crystal & case & method & remark & result \\
\hline
zircon-type ZrSiO$_{4}$ & H interstitial complexed with an O vacancy defect, charge +1, Cs symmetry, local vibrational mode: the highest of 2, mainly a stretch of Si-H & DFT (r2SCAN) & the H fills the vacancy; rough, as the stretch pulls hard on its neighbours & H→D isotope shift of the defect's harmonic vibrational frequency -578.3 cm⁻¹; harmonic isotopic frequency ratio ω_H/ω$_{D}$ (D substituted for the H atom of the defect) 1.397 \\
monoclinic zirconium(IV) oxide & Si dopant on a Zr site complexed with a Ga dopant on a Zr site, charge -1, C1 symmetry, local vibrational mode: the 2nd highest of 3 & DFT (r2SCAN) & its lab check passed, but had no case like this & ²⁸Si→³⁰Si isotope shift of the harmonic frequency for the defect's Si atom -8.2 cm⁻¹ \\